Ga₂AlPAs₂ (Imm2) by HSE06 hybrid DFT -> electron effective mass 0.13 m_e
NbNi₂ (P6/mmm) by r2SCAN meta-GGA -> density ρ 9.065 g/cm^3, average nearest-neighbor distance 2.459 Å, a 4.129 Å, lattice parameter c 2.609 Å, Nb-site bond length averaged over the 14 nearest neighbours 2.702 Å
Fr₂LiTl₃Cl₆ (Amm2) by PET-MAD-S 1.6 (machine-learned potential) -> lowest optical-branch frequency at the BZ center (negative for an imaginary mode) -192.3 cm-1
K₃NaCl₄ (Cmmm) by DFT (PBEsol) -> volume 28.3 Å³ per atom
InGa₂P₂As (Imm2) by r2SCAN meta-GGA -> volume 22.7 Å³ per atom
SrCa₂Zn₂ (Cmmm) by DFT (PBEsol) -> volume 30.4 Å³ per atom
Ca₂ZnCdSi₂ (C2/m) by PET-MAD-S 1.6 (machine-learned potential) -> ΔEf -0.46 eV per atom
rock-salt TiN (Fm-3m) by MEAM (force field) (remark: without LO-TO splitting) -> highest-frequency Γ mode without LO–TO splitting 545 cm-1
La₂Ir₃Ge (R3̄m) by vdW-DF2 (remark: without LO-TO splitting) -> highest-frequency Γ mode without LO–TO splitting 175 cm-1
YRhZn (Cmcm) by DFT (PBEsol) -> speed of sound (longitudinal, polycrystalline) 4.702 km/s, aggregate shear-wave velocity VS 2.372 km/s, Debye characteristic temperature from elastic data 300.7 K
Sn₂Cd₂ZnTe₅ (R3m) by r2SCAN+D3(BJ)-ATM -> ΔEf -0.27 eV per atom
NaMg₂InSe₂S₂ (Fmm2) by HSE06 hybrid DFT -> volume 26.4 Å³ per atom
LaAuCo2 (R3m) by r2SCAN meta-GGA -> ΔEf -0.20 eV per atom
TaMoIr₂ (I4̄m2), on the lattice of TaFeIr2 by DFT (PBEsol) (remark: without LO-TO splitting) -> highest-frequency Γ mode without LO–TO splitting 249 cm-1
Sc₂TiN₃ (Immm), on the lattice of Sc2ZrN3 by PET-OMAD-S (machine-learned potential) (remark: without LO-TO splitting) -> highest-frequency Γ mode without LO–TO splitting 547 cm-1
Sr3V2O8 (R-3m), +1.5% biaxial strain in the (10-10) plane by r2SCAN meta-GGA -> lowest optical-branch frequency at the BZ center (negative for an imaginary mode) -70.47 cm-1, ε∞ (isotropic average) 3.562, directionally averaged long-wavelength refractive index 1.887
Al₇P₂As₃Sb₂ (R3m), +1.5% biaxial strain in the (10-10) plane by r2SCAN meta-GGA (remark: without LO-TO splitting) -> highest-frequency Γ mode without LO–TO splitting 437 cm-1
AgGaZn₅ (P4/mmm) by MACE-MPA-0 (machine-learned potential) (remark: without LO-TO splitting) -> highest-frequency Γ mode without LO–TO splitting 160 cm-1
LaGaTe₂ (Pmc2₁) by DFT (PBEsol) -> B0 55 GPa
SrHfP₂O₈ (P3̄) by vdW-DF3-opt1 (remark: doubtful: this method may have relaxed the cell to another structure than the given one) -> mh* (harmonic average over directions) 2.207 m_e
Li₆AsSb (P6̄m2) by r2SCAN+SOC -> mh* (harmonic average over directions) 0.387 m_e
Ta₃NbTe₈ (R3̄m) by rVV10 -> B0 35 GPa
IrSbP (P2₁/c), -1.5% biaxial strain in the (001) plane by r2SCAN meta-GGA (remark: without LO-TO splitting) -> highest-frequency Γ mode without LO–TO splitting 477 cm-1
LaScSe₃ (Pnma) by DD-RSH-CAM -> computed energy gap 2.60 eV
Y₂ScInN₄ (Cmmm), -2.4% biaxial strain in the (001) plane by HSE06 hybrid DFT -> computed Eg (direct) 1.820 eV
TiAgZnAl (F-43m) by HSE03+SOC -> computed energy gap 0.00 eV
MgTlBiCl₆ (P312) by r2SCAN meta-GGA (remark: without LO-TO splitting) -> highest-frequency Γ mode without LO–TO splitting 269 cm-1
Mg₃HgSe₄ (Cmmm) by mBJ -> electron effective mass 0.30 m_e
TaPd2Ni (P4/mmm), -2.4% biaxial strain in the (001) plane by vdW-DF2 -> density of states within about 0.2 eV of the Fermi energy 1.827 states/eV per atom, average band velocity magnitude at EF 1.515 10⁵ m/s, near-EF spin polarization 21.77 %, maximum local spin moment 0.248 μB, strain energy Es 13.85 meV/atom, half-trace of the in-plane stress tensor (compression negative) -6.004 GPa
PdAl₂Se₄ (P4̄2m) by PET-OMAD-S (machine-learned potential) -> ΔEf -0.53 eV per atom
KRhF₆ (R3̄), at 10 GPa by WC -> magnetic moment per atom 0.25 μ_B/atom
Sr₂CoZnO₂Se₂ (P3m1), -1.5% uniaxial strain along [11-20] by CHGNet 0.3.0+D3(BJ) (machine-learned potential) (remark: not the ground state; without LO-TO splitting) -> highest-frequency Γ mode without LO–TO splitting 549 cm-1